{"compound": "CuEu2O4", "space_group": "I4/mmm", "method": "r2SCAN shifted to the HSE06 gap", "n_o(589 nm)": 2.60, "n (E ∥ c, λ = 589 nm)": 2.14}
{"compound": "U2LiRbSe5", "space_group": "I4/mcm", "method": "r2SCAN+rVV10 shifted to the HSE06 gap", "n_o(589 nm)": 2.74, "n (E ∥ c, λ = 589 nm)": 2.70}
{"compound": "Na2AsS3", "space_group": "C2/m", "method": "r2SCAN shifted to the HSE06 gap", "n(589 nm) nearly ⊥ ab": 2.15, "refractive index at 589 nm in a direction 8° from the a axis": 2.20, "RI at 589 nm (along b)": 2.28}
{"compound": "CaSiP2", "space_group": "C2/c", "method": "r2SCAN shifted to the HSE06 gap", "refractive index at 589 nm normal to the ab plane": 3.23, "RI at 589 nm (along b)": 3.28, "refractive index at 589 nm for light polarized along a": 3.29}
{"compound": "VInTl2Br6", "space_group": "P-1", "method": "r2SCAN+U+rVV10 shifted to the HSE06 gap", "n(589 nm) at 49° from the b axis": 1.91, "refractive index at 589 nm in a direction 14° from the a axis": 2.06, "n (λ = 589 nm, E at 46° to c)": 2.37}
{"compound": "MnMgSe2", "space_group": "P-4m2", "method": "r2SCAN+rVV10 shifted to the HSE06 gap", "n_o(589 nm)": 2.37, "n (E ∥ c, λ = 589 nm)": 2.32}
{"compound": "RuSnMnO6", "space_group": "P4_2nm", "method": "r2SCAN+U shifted to the HSE06 gap", "n_o(589 nm)": 3.45, "n (E ∥ c, λ = 589 nm)": 3.99}
{"compound": "Pb3Se2At2", "space_group": "C2/m", "method": "r2SCAN shifted to the HSE06 gap with spin–orbit coupling", "n (λ = 589 nm, E at 44° to c)": 4.13, "RI at 589 nm (along b)": 4.40, "refractive index at 589 nm in a direction 35° from the a axis": 4.68}
{"compound": "MgMnV4O12", "space_group": "C2", "method": "r2SCAN+U shifted to the HSE06 gap", "n (λ = 589 nm, E at 3° to c)": 2.04, "RI at 589 nm (along b)": 2.20, "principal refractive index at 589 nm (axis close to the bc-plane normal)": 2.28}
{"compound": "BiLiNa2Br6", "space_group": "R3", "method": "r2SCAN shifted to the HSE06 gap with spin–orbit coupling", "n_o(589 nm)": 2.14, "n (E ∥ c, λ = 589 nm)": 2.09}
{"compound": "InRhF6", "space_group": "C2/m", "method": "r2SCAN+rVV10 shifted to the HSE06 gap", "RI at 589 nm (along b)": 1.61, "refractive index at 589 nm in a direction 37° from the a axis": 1.68, "n (λ = 589 nm, E at 50° to c)": 1.75}
{"compound": "TiZnAs2O6", "space_group": "Pm", "method": "r2SCAN shifted to the HSE06 gap", "n (λ = 589 nm, E at 39° to c)": 1.97, "refractive index at 589 nm in a direction 43° from the a axis": 2.14, "RI at 589 nm (along b)": 2.17}
{"compound": "Mo3LiO8", "space_group": "C2/m", "method": "r2SCAN+U shifted to the HSE06 gap", "n(589 nm) nearly ⊥ ab": 2.31, "n(589 nm) at 7° from the b axis": 2.40, "refractive index at 589 nm in a direction 10° from the a axis": 2.47}
{"compound": "Bi2Te7Cl8", "space_group": "P-1", "method": "r2SCAN+rVV10 shifted to the HSE06 gap", "n (λ = 589 nm, E at 13° to c)": 2.75, "refractive index at 589 nm in a direction 19° from the a axis": 3.75, "n(589 nm) at 31° from the b axis": 4.33}
{"compound": "C6H4BrNO3", "space_group": "P2_1/c", "method": "r2SCAN+rVV10 shifted to the HSE06 gap", "refractive index at 589 nm in a direction 30° from the a axis": 1.57, "RI at 589 nm (along b)": 2.58, "n (λ = 589 nm, E at 46° to c)": 3.34}
{"compound": "M'-LuTaO4", "space_group": "P2/c", "method": "r2SCAN shifted to the HSE06 gap", "n (λ = 589 nm, E at 14° to c)": 2.06, "RI at 589 nm (along b)": 2.07, "refractive index at 589 nm in a direction 20° from the a axis": 2.17}
{"compound": "NbAg2CsBr8", "space_group": "P-1", "method": "r2SCAN+rVV10 shifted to the HSE06 gap", "refractive index at 589 nm in a direction 37° from the a axis": 2.27, "n (λ = 589 nm, E at 34° to c)": 2.25, "n(589 nm) at 50° from the b axis": 2.59}
{"compound": "C32H26F10N2O4", "space_group": "P-1", "method": "r2SCAN+rVV10 shifted to the HSE06 gap", "refractive index at 589 nm in a direction 10° from the a axis": 1.53, "n(589 nm) at 40° from the b axis": 1.77, "n (λ = 589 nm, E at 26° to c)": 1.84}
{"compound": "AcH2F", "space_group": "P63/mmc", "method": "r2SCAN shifted to the HSE06 gap", "n_o(589 nm)": 1.97, "n (E ∥ c, λ = 589 nm)": 2.13}
{"compound": "ErCeRb2Se4", "space_group": "P2/m", "method": "r2SCAN+rVV10 shifted to the HSE06 gap", "refractive index at 589 nm normal to the ab plane": 2.09, "RI at 589 nm (along b)": 2.19, "refractive index at 589 nm for light polarized along a": 2.20}
{"compound": "C18H13NO2", "space_group": "P-1", "method": "r2SCAN+rVV10 shifted to the HSE06 gap", "refractive index at 589 nm in a direction 13° from the a axis": 1.75, "n(589 nm) at 40° from the b axis": 1.90, "n (λ = 589 nm, E at 34° to c)": 2.56}
{"compound": "TlBSe3", "space_group": "Cc", "method": "r2SCAN shifted to the HSE06 gap", "refractive index at 589 nm in a direction 13° from the a axis": 2.83, "RI at 589 nm (along b)": 2.97, "n (λ = 589 nm, E at 14° to c)": 3.26}
{"compound": "hafnium pyroarsenate", "space_group": "P2_1/c", "method": "r2SCAN shifted to the HSE06 gap", "RI at 589 nm (along b)": 1.70, "n(589 nm) nearly ⊥ ab": 1.71, "refractive index at 589 nm in a direction 4° from the a axis": 1.72}
{"compound": "SnTl2Rb2Br6", "space_group": "C2/m", "method": "r2SCAN+rVV10 shifted to the HSE06 gap", "n (λ = 589 nm, E at 31° to c)": 2.04, "RI at 589 nm (along b)": 2.14, "refractive index at 589 nm in a direction 51° from the a axis": 2.15}